{"compound": "amorphous SiO2 with a surface OH density of 4.1 nm⁻²", "system": "band of the O-H stretch of hydrogen-bonded OH bonded to Si (the lower in wavenumber of 2 such; one mode per cell) at the reacting site before the step O-H* + O-MoCl4* → (O)2MoCl3* + HCl (earlier: MoCl5 binds at O-H and loses Cl as HCl), lateral cell size 1.5 nm²", "method": "rev-vdW-DF2", "remark": "such values missed their lab check in r2SCAN+rVV10; one small patch, and a learned potential made the glass", "harmonic wavenumber [cm-1]": 3417}
{"compound": "Se-doped InN (P63mc, 6.25% of N sites substituted, 2.0×10²¹ cm⁻³)", "system": "non-SOC calculation, ordered array of neutral impurities, host at its undoped r2SCAN lattice constants", "method": "DFT-r2SCAN", "remark": "not checked against measurements", "Fermi level above the conduction band edge (undoped host with as many electrons in jellium) [eV]": 2.067}
{"compound": "a-Ga-Zn-O (cation ratio Ga:Zn = 1:1)", "system": "11 O atoms (those within 4 Å of the defect) at interstitial H (charge -1; as H on metal; nearest metals Ga at 1.5 Å, Zn at 2.8 Å, Zn at 2.9 Å, Ga at 3.1 Å and Ga at 3.2 Å)", "method": "DFT-r2SCAN", "remark": "not checked against measurements; a learned potential made the glass; usually not the lowest form at this charge; without the cell's charged background, about 0.2 eV higher per unit of positive charge", "mean initial-state O 1s binding-energy shift (relative to the same atoms without the defect) [eV]": -0.28}
{"compound": "wurtzite GaN", "space_group": "#186", "system": "substitutional Sn on the Ga site neighboring a H interstitial (Sn_Ga–H_i), charge +1, spin 1/2, about Cs symmetry, nucleus: Sn with 3 N at 2.07 to 2.08 Å, part of the defect and with the most spin", "method": "PBEsol on HSE06 geometries", "remark": "this charge is never the stable one", "net spin on the atom (in its Voronoi cell) [electrons]": 0.353}
{"compound": "W2C", "space_group": "#162", "system": "substitutional Fe on the C site (Fe_C), lowest-energy inequivalent site, rich limits bounded by the elemental phases or spontaneous vacancy formation, competing compounds not considered", "method": "PBEsol on r2SCAN geometries", "remark": "not checked against measurements", "solution energy (W-rich, Fe from bulk Fe) [eV]": 3.30, "solution energy (C-rich, Fe from bulk Fe) [eV]": 3.51}
{"compound": "gas-phase dissociation CrCp(NH2)⁺ → Cr(NH2) + Cp⁺", "method": "ωB97M-V//ωB97X-D3(BJ)", "remark": "not checked against measurements; unsure, as CCSD(T) disagrees", "dissociation energy at 0 K [eV]": 5.22}
{"compound": "wurtzite ZnO", "space_group": "P63mc", "system": "N on O's site, neutral, 1 unpaired electron, 1e20 defects/cm³", "method": "PBEsol (partly with r2SCAN force constants) + T-matrix and Boltzmann transport", "remark": "the same calculation in r2SCAN missed its lab check; leaves out scattering by the defect's spin or reorientation; the change in the bonds probably reaches beyond the atoms calculated; the longest shear waves are probably too slow; sensitive to a small gap between the defect's levels", "mean phonon-defect scattering rate from the force-constant change alone (0.5 THz) [ns⁻¹]": 0.015, "mean phonon-defect scattering rate from the force-constant change alone (1 THz) [ns⁻¹]": 0.26}
{"compound": "formation of Ru(OH)F5 from RuOF4 and HF via gas-phase addition", "method": "transition-state theory with Eckart tunneling on PBE0-D3(BJ)//ωB97X-D3(BJ)", "remark": "not checked against measurements; spin-contaminated; needs a change of spin, so may be far slower; another path, which needs no crossing of spins, may set the rate; may be far slower at low pressure", "log10 of the rate constant in cm³ molecule⁻¹ s⁻¹ (100 °C, triplet path, high-pressure limit)": -27.4, "log10 of the rate constant in cm³ molecule⁻¹ s⁻¹ (200 °C, triplet path, high-pressure limit)": -24.2, "log10 of the rate constant in cm³ molecule⁻¹ s⁻¹ (300 °C, triplet path, high-pressure limit)": -22.0, "log10 of the rate constant in cm³ molecule⁻¹ s⁻¹ (400 °C, triplet path, high-pressure limit)": -20.5}
{"compound": "aqueous cleavage of the In-O bond of In(OH)2(H2O)-OZn(OH)(H2O)2 (a cluster model of an oxide of In, Ga, Zn or Sn, such as IGZO or ITO) by acid hydrolysis with H3O⁺", "system": "microsolvated by 3 additional H2O, c(etchant) = 1 mol/L, bond hydrolysis", "method": "ωB97M-V/SMD//B3LYP-D4", "remark": "this method missed its lab check; the metal has fewer neighbors than in many solids, so may react far more easily than its film; the metal may hold too few waters; ωB97M-V's barriers on metals are below measured ones; forms with a further bridge, which can be much lower, were left out", "gas-phase electronic part of the Gibbs energy barrier at 25 °C [kJ/mol]": 15.8, "continuum solvation part of the Gibbs energy barrier at 25 °C [kJ/mol]": 20.3, "zero-point part of the Gibbs energy barrier at 25 °C [kJ/mol]": -1.4}
{"compound": "3.0×10²¹ cm⁻³ Mn-doped SiC (polytype 4H, P63mc, Si-site dopant fraction 6.25%)", "system": "periodic array of neutral dopants, site beside 4 C (quasi-cubic), at the undoped r2SCAN lattice, site symmetry 3m", "method": "DFT-r2SCAN", "remark": "not checked against measurements; another form is close in energy, and other methods may prefer it", "mean linear lattice strain if the cell were freed [%]": 0.301, "lattice strain along c if the cell were freed [%]": 0.228, "lattice strain perpendicular to c if the cell were freed [%]": 0.337, "linear lattice strain per dopant density [Å³]": 0.99, "computed change in the band gap from the dopants' lattice strain alone [eV]": 0.006}
{"compound": "restructured form of amorphous InGaZnO4 with OH, subsequently with OH swapped for Br at 1.7/nm²", "system": "recoil ejection of Br from the surface, outward normal impulse on the bromine atom, bound to 1 surface gallium atom and recessed 0.85 Å from the highest atom, recoil energy 5.108 eV, one trajectory in a 1.16 nm² cell at 0 K", "method": "r2SCAN molecular dynamics", "remark": "a learned potential made the glass", "greatest force pulling the Br back [eV/Å]": 2.07, "rise of the Br at the greatest force [Å]": 0.84, "angle of its flight from the normal (as the Br comes clear) [degrees]": 30, "kinetic energy of its lateral motion (as the Br comes clear) [eV]": 0.23, "kinetic energy of the slab (as the Br comes clear) [eV]": 0.35, "largest displacement in the slab (as the Br comes clear) [Å]": 0.54}
{"compound": "ZB GaAs", "system": "substitutional C on the As site neighboring an As-site vacancy (C_As–V_As), total magnetic moment 1 μB for q = +1 and 0 μB for q = 0", "method": "DFT-r2SCAN", "remark": "one charge is never the lowest (negative U); one charge would lose its carrier to a band", "mass-weighted displacement ΔQ between the charge states (+1/0) [amu^½ Å]": 9.06, "largest displacement of an atom between the charge states (+1/0) [Å]": 0.76}
{"compound": "gas-phase ion-pair formation e⁻ + BMe2(NC4H8) → BMe(NC4H8)⁺ + CH3⁻ + e⁻", "system": "ligand: pyrrolidino", "method": "PBE0-D3(BJ)//ωB97X-D3(BJ)", "remark": "not checked against measurements", "thermochemical threshold energy at 0 K [eV]": 9.89}
{"compound": "BAs (F-43m) with Si on 1.56% of the As sites (5.7×10²⁰ cm⁻³)", "system": "periodic array of neutral dopants, at the undoped r2SCAN lattice, no spin-orbit coupling", "method": "TASK on r2SCAN geometries", "remark": "the same calculation in HSE06 missed its lab check", "optical effective mass of the holes [m_e]": 0.297, "unscreened plasma energy [eV]": 1.63}
{"compound": "[Pb(C2H3O2)(OH)(H2O)] in aqueous solution", "system": "roughly seesaw, singlet, ligand bound by 2 carboxyl O; ligand, in any protonation state: acetate", "method": "ωB97M-V/SMD//B3LYP-D4 with no outer waters", "lowest Wiberg bond order from Pb to the ligand's carboxyl O": 0.18, "highest Wiberg bond order from Pb to the ligand's carboxyl O": 0.30, "Wiberg bond order from Pb to hydroxide": 0.60, "Wiberg bond order from Pb to water": 0.20}
{"compound": "zincblende SiGe", "space_group": "#216", "system": "germanium divacancy (V_Ge–V_Ge), ordered compound, not a random alloy, M_tot(q = -1) = 1 μB, M_tot(q = -2) = 0 μB", "method": "DFT-HSE06", "remark": "the same atoms are lower as another defect; such values missed their lab check", "relaxation energy (charge -1, from the geometry of charge -2) [eV]": 0.12, "Huang Rhys factor (charge -1, from the geometry of charge -2)": 9.9, "effective phonon energy (charge -1, along the -1/-2 configuration coordinate) [meV]": 12, "relaxation energy (charge -2, from the geometry of charge -1) [eV]": 0.25, "Huang Rhys factor (charge -2, from the geometry of charge -1)": 16, "effective phonon energy (charge -2, along the -1/-2 configuration coordinate) [meV]": 15}